{"compound": "H3PO4-mediated Hf–O bond scission in the HfO2 model cluster Hf(OH)2F-OHf(OH)3 in water", "system": "3 further explicit waters, etchant at 1 mol/L, a path on which the metal first binds the new group", "method": "ωB97M-V/SMD//B3LYP-D4", "remark": "this method missed its lab check; includes the metal's uptake of water; the metal may hold too few waters; forms with a further bridge, which can be much lower, were left out", "relative electronic energy of TS2 (H transfer, separated reactants as zero) [kJ/mol]": -221.1, "electronic energy of the second intermediate (bond intact, new non-water ligand on the metal) relative to separated reactants [kJ/mol]": -247.0, "electronic energy change from the separated reactants to transition state 3 (Hf-O bond dissociation) [kJ/mol]": -193.8}
{"compound": "the aqueous cleavage of the Si-Si bond of Si(OH)3-Si(SiH3)3 (a cluster model of silicon) by F⁻", "system": "3 further explicit waters, etchant at 1 mol/L, associative path", "method": "ωB97M-V/SMD//B3LYP-D4", "remark": "this method missed its lab check; the vibrations don't confirm a saddle", "Eel(TS2, Si–Si breaking) − Eel(separated reactants) [kJ/mol]": -50.0}
{"compound": "the aqueous cleavage of the In-O bond of In(OH)2(H2O)-OZn(OH)(H2O)2 (a cluster model of an oxide of In, Ga, Zn or Sn, such as IGZO or ITO) by oxalic acid", "system": "3 further explicit waters, etchant at 1 mol/L, a path on which the metal first binds the new group", "method": "ωB97M-V/SMD//B3LYP-D4", "remark": "this method missed its lab check; includes the metal's uptake of water; the metal may hold too few waters; forms with a further bridge, which can be much lower, were left out", "electronic energy of TS2 (In–O bond formation) relative to separated reactants [kJ/mol]": -163.5, "TS3 electronic energy referenced to the free reactants (In-O bond-breaking and H-transfer step) [kJ/mol]": -135.1}